Formula  Space group  Theory  E_form [eV atom⁻¹]
C₁₄H₁₂Cl₂F₃NO₅  P1  r2SCAN+rVV10  -0.52